Simulation summary

Q: What does r²SCAN+U give for CuNiV4O12 (C2)?
A: The r2SCAN+U BTE phonon MFP at 50% thermal conductivity accumulation at room temperature is 7.3 nm and the relative weight of four-phonon processes in the scattering of heat-conducting phonons at room temperature (r2SCAN+U Boltzmann transport) is 23.3 %.

Q: What does DFT-r2SCAN give for Fe₈Co₂Ge (C2/m)?
A: The magnetic moment is 2.2 μB per atom.

Q: What does r²SCAN+rVV10 give for Ti₂NCl₂ MXene(0001) surface?
A: The WF is 4.4 eV.

Task: estimate the r²SCAN with the gap of HSE06, with independent particles result for MgMoF₆ (R3̄).
Answer: imaginary part of the film's refractive index at 248 nm 0.00 and film RI at 248 nm 1.61

Task: estimate the phonons at Γ and the response to a field (r²SCAN+rVV10) result for Cd₂ZnSe₃ (Cmc2₁) (temperature: 900, bands: hse06, carriers: electrons, doping: 19).
Answer: AMSET input static dielectric constant ε_0 9.6 and effective polar phonon frequency in energy units 27 meV

Q: What does DFT-r2SCAN give for Sc2CoP (Amm2)?
A: The v_F (rms) is 2.76 10⁵ m/s, the plasma frequency ω_p along a is 1.83 eV, the plasma frequency ω_p along b is 3.16 eV and the ω_p,c is 1.64 eV.

Q: What does optB86b-vdW give for HfBi₂H (R3m)?
A: The ΔH_f is -0.3 eV atom⁻¹.

Q: What does DFT-r2SCAN give for Pd₄Cu₃ (C2/m)?
A: The theoretical density is 10.77 g/cm³, the energy relative to the most stable decomposition products is 23 meV/atom, the cohesive energy of the solid is 4.10 eV atom⁻¹ and the DOS(E_F) is 0.73 per eV per atom.

Q: What does DFT-r2SCAN give for a (021)-oriented surface of thorium digermanide (ThGe₂) (Cmcm)?
A: The WF is 4.2 eV.

Task: estimate the r²SCAN+rVV10 result for CuHg₂AlS₄ (I4̄2m).
Answer: theoretical min. direct gap 0.59 eV

Q: What does DFT-PBEsol give for MgCoNi (Imma)?
A: The lowest principal resistivity ρ_min at room temperature (phonon scattering only) is 11.94 μΩ cm, the average current spin polarisation with electron–phonon scattering alone is 76 %, the unsigned mean current spin polarisation with phonon scattering alone is 76 % and the maximum spin polarization of the phonon-limited current over all directions is 84 %.

Task: estimate the r²SCAN+rVV10 result for TlBaAg2Te4 (I4mm).
Answer: ΔH_f -0.7 eV atom⁻¹

Q: What does PET-MAD, anharmonic (SCPH), static frequency at 300 K, on a structure that the potential relaxed and DFT didn't give for Sr₂Nb₅O₉ (P4/mmm) (temperature: 300)?
A: The static-limit frequency of the softest q = 0 optical phonon at room temperature from SCPH with a machine-learned force field is 67 1/cm.

Task: estimate the DFT-r2SCAN result for Ba₅SrO₆ (C2/m).
Answer: magnetic moment 0.0 μB per atom

Q: What does DFT-r2SCAN give for Mn₂Co₄NiSiB₂ (P4/mbm)?
A: The magnetic moment is 1.0 μB per atom.

Q: What does r²SCAN+U give for CsMnFeF₆ (Imma)?
A: The theoretical density is 3.98 g/cm³ and the energy relative to the most stable decomposition products is -16 meV/atom.